Computed values

formula	symmetry	system	functional	result
CaZnSi2N4	I-4	neutral missing silicon atom (site 1 of 2), 40-atom cell	HISS	calculated max. energy gap near EF 3.942 eV; calculated energy separation between the highest filled and lowest empty states 3.942 eV
SmSeO3Cl(010) surface	Pnma	3.6 Å film	PBEsol	maximum site-projected spin moment 4.952 μB